Calculated properties

With OFR2, we obtain for YHfRuIr (space group I4/mmm) (remark: doubtful: it includes the strain energy of another functional's geometry) an YHfIr2–YHfRu2 mixing energy (P4/mmm endmembers as reference) of -36.95 meV per atom.